DFT results

tetragonal Si2 Ta1 Ti1 [P4/mmm], on the lattice of TiTaAl2; DFT (PBEsol); resistivity times mean free path, ρλ (along c): 8.939 10⁻¹⁶ Ω m²
tetragonal H2 Li2 Pd1 [I4/mmm]; DFT (PBEsol); resistivity times mean free path, ρλ (along c): 329.2 10⁻¹⁶ Ω m²
MgAlSi [P4/nmm]; DFT (PBEsol); resistivity times mean free path, ρλ (along c): 16.77 10⁻¹⁶ Ω m²
AlB2-type zirconium diboride [P6/mmm]; DFT (PBEsol); resistivity times mean free path, ρλ (along c): 24.35 10⁻¹⁶ Ω m²